{"formula": "Ru(hfac)2(CO) adsorbed on Ru(0001)", "case": "hfac: hexafluoroacetylacetonate", "xc": "rev-vdW-DF2", "minimum Ru-Ru bond length between adsorbate and surface [Å]": 2.74, "minimum adsorbate–surface O–Ru distance [Å]": 2.09, "minimum adsorbate–surface C–Ru distance [Å]": 2.19, "r(Ru–C) within the adsorbate [Å]": 1.86, "largest C-O bond length inside the adsorbate [Å]": 1.42, "largest Ru-O bond length inside the adsorbate [Å]": 2.10}